First-principles data

| crystal | case | method | remark | initial-state O 1s core-level binding energy shift relative to the O average in the defect-free film [eV] | initial-state O 1s core-level binding energy shift relative to the same atom in the defect-free structure [eV] |
|---|---|---|---|---|---|
| amorphous InGaZnO4 (cooled at 270 K/ps) | O atom (bonded to 1 In, 1 Ga and 1 Zn; 3.64 Å from the defect) at interstitial H (charge +1; as a hydroxyl; nearest metals Ga at 2.4 Å, In at 2.6 Å, In at 2.8 Å, Zn at 2.9 Å and Ga at 3.1 Å) | r2SCAN meta-GGA | not checked against measurements; a learned potential made the glass; without the cell's charged background, about 0.2 eV higher per unit of positive charge; with the core hole its sign may differ | -0.03 | 0.13 |